crystal	symmetry	functional	result
Fe₄CuAl₅	P4/mmm	r²SCAN	states at the Fermi level per eV per atom of its element (Fe 3d) 0.65; states at the Fermi level per eV per atom of its element (Cu 3d) 0.062; states at the Fermi level per eV per atom of its element (Al 3p) 0.13
NbRhPdAu	I4̄m2	r²SCAN	states at the Fermi level per eV per atom of its element (Nb 4d) 0.70; states at the Fermi level per eV per atom of its element (Rh 4d) 0.37; states at the Fermi level per eV per atom of its element (Pd 4d) 0.18; states at the Fermi level per eV per atom of its element (Au 5d) 0.10
BaCu₂Sn	P6₃/mmc	r²SCAN	states at the Fermi level per eV per atom of its element (Ba 5d) 0.64; states at the Fermi level per eV per atom of its element (Cu 3d) 0.066; states at the Fermi level per eV per atom of its element (Sn 5s) 0.025; states at the Fermi level per eV per atom of its element (Sn 5p) 0.30
Y₂Pt₄GaGe₃	P4̄m2	r²SCAN	states at the Fermi level per eV per atom of its element (Y 4d) 0.71; states at the Fermi level per eV per atom of its element (Pt 5d) 0.38; states at the Fermi level per eV per atom of its element (Ga 4s) 0.036; states at the Fermi level per eV per atom of its element (Ga 4p) 0.34; states at the Fermi level per eV per atom of its element (Ge 4s) 0.031; states at the Fermi level per eV per atom of its element (Ge 4p) 0.37
ZrCrFe	C2/m	r²SCAN	states at the Fermi level per eV per atom of its element (Zr 4d) 0.63; states at the Fermi level per eV per atom of its element (Cr 3d) 0.63; states at the Fermi level per eV per atom of its element (Fe 3d) 0.51
La2Mg6In3	P-62m	r²SCAN	states at the Fermi level per eV per atom of its element (La 5d) 0.98; states at the Fermi level per eV per atom of its element (La 4f) 0.12; states at the Fermi level per eV per atom of its element (In 5s) 0.020; states at the Fermi level per eV per atom of its element (In 5p) 0.71
GdNiGa₄	Cmcm	r²SCAN	states at the Fermi level per eV per atom of its element (Gd 5d) 0.41; states at the Fermi level per eV per atom of its element (Gd 4f) 0.057; states at the Fermi level per eV per atom of its element (Ni 3d) 0.30; states at the Fermi level per eV per atom of its element (Ga 4s) 0.048; states at the Fermi level per eV per atom of its element (Ga 4p) 0.20
In₅Sn₆	C2/m	r²SCAN	states at the Fermi level per eV per atom of its element (In 5s) 0.12; states at the Fermi level per eV per atom of its element (In 5p) 0.25; states at the Fermi level per eV per atom of its element (Sn 5s) 0.064; states at the Fermi level per eV per atom of its element (Sn 5p) 0.38
V4MoSb4	I4/m	r²SCAN	states at the Fermi level per eV per atom of its element (V 3d) 1.57; states at the Fermi level per eV per atom of its element (Mo 4d) 0.42; states at the Fermi level per eV per atom of its element (Sb 5s) 0.023; states at the Fermi level per eV per atom of its element (Sb 5p) 0.19
PbSnO3	Fd-3m	r²SCAN	states at the Fermi level per eV per atom of its element (Pb 6s) 0.26; states at the Fermi level per eV per atom of its element (Pb 6p) 0.046; states at the Fermi level per eV per atom of its element (Sn 5s) 0.00; states at the Fermi level per eV per atom of its element (Sn 5p) 0.003; states at the Fermi level per eV per atom of its element (O 2p) 0.46
Sr₃Ca₅Mn₄Fe₄O₂₄	Cm	r²SCAN+U	states at the Fermi level per eV per atom of its element (Sr 4d) 0.005; states at the Fermi level per eV per atom of its element (Ca 3d) 0.005; states at the Fermi level per eV per atom of its element (Mn 3d) 0.060; states at the Fermi level per eV per atom of its element (Fe 3d) 0.16; states at the Fermi level per eV per atom of its element (O 2p) 0.13
Ni₂B	C2/m	r²SCAN	states at the Fermi level per eV per atom of its element (Ni 3d) 0.50; states at the Fermi level per eV per atom of its element (B 2p) 0.17
W₃PdB₃	Cmcm	r²SCAN	states at the Fermi level per eV per atom of its element (W 5d) 0.48; states at the Fermi level per eV per atom of its element (Pd 4d) 0.20; states at the Fermi level per eV per atom of its element (B 2p) 0.075
Ni₄PtGa₃	Pmma	r²SCAN	states at the Fermi level per eV per atom of its element (Ni 3d) 0.69; states at the Fermi level per eV per atom of its element (Pt 5d) 0.45; states at the Fermi level per eV per atom of its element (Ga 4s) 0.040; states at the Fermi level per eV per atom of its element (Ga 4p) 0.25
Ca₃Rh₂Au	P4/mmm	r²SCAN	states at the Fermi level per eV per atom of its element (Rh 4d) 0.45; states at the Fermi level per eV per atom of its element (Au 5d) 0.037; states at the Fermi level per eV per atom of its element (Ca 3d) 0.19
LaAu2Al3	P6/mmm	r²SCAN	states at the Fermi level per eV per atom of its element (La 5d) 0.50; states at the Fermi level per eV per atom of its element (La 4f) 0.10; states at the Fermi level per eV per atom of its element (Au 5d) 0.055; states at the Fermi level per eV per atom of its element (Al 3p) 0.20
HfNbTe₄	C2/m	r²SCAN+rVV10	states at the Fermi level per eV per atom of its element (Hf 5d) 0.49; states at the Fermi level per eV per atom of its element (Nb 4d) 1.59; states at the Fermi level per eV per atom of its element (Te 5s) 0.011; states at the Fermi level per eV per atom of its element (Te 5p) 0.22
MgCuAg₂	I4̄m2	r²SCAN	states at the Fermi level per eV per atom of its element (Cu 3d) 0.076; states at the Fermi level per eV per atom of its element (Ag 4d) 0.036
La4Ag2N	C2/m	r²SCAN	states at the Fermi level per eV per atom of its element (La 5d) 0.87; states at the Fermi level per eV per atom of its element (La 4f) 0.079; states at the Fermi level per eV per atom of its element (Ag 4d) 0.038; states at the Fermi level per eV per atom of its element (N 2p) 0.10
SrNiCu	P6̄m2	r²SCAN	states at the Fermi level per eV per atom of its element (Sr 4d) 0.29; states at the Fermi level per eV per atom of its element (Ni 3d) 0.68; states at the Fermi level per eV per atom of its element (Cu 3d) 0.18
Fe₅Ir	P4/mmm	r²SCAN	states at the Fermi level per eV per atom of its element (Fe 3d) 0.42; states at the Fermi level per eV per atom of its element (Ir 5d) 0.30
Ti₅FeRh₄	P4/mmm	r²SCAN	states at the Fermi level per eV per atom of its element (Ti 3d) 0.87; states at the Fermi level per eV per atom of its element (Fe 3d) 0.39; states at the Fermi level per eV per atom of its element (Rh 4d) 0.41
BaSi₂	P6/mmm	r²SCAN	states at the Fermi level per eV per atom of its element (Ba 5d) 0.53; states at the Fermi level per eV per atom of its element (Si 3p) 0.37
Pd₂PtTe₄	C2/m	r²SCAN	states at the Fermi level per eV per atom of its element (Pd 4d) 0.33; states at the Fermi level per eV per atom of its element (Pt 5d) 0.30; states at the Fermi level per eV per atom of its element (Te 5s) 0.037; states at the Fermi level per eV per atom of its element (Te 5p) 0.49